Task: estimate the HSE06 result for In2GaP3 (R3, #146).
Answer: computed electronic band gap 1.49 eV

Q: What does r2SCAN+D4 give for MgBeZn2Te4 (R3m) (-0.8% biaxial strain in the (10-10) plane)?
A: The V/N is 27.7 Å3/atom.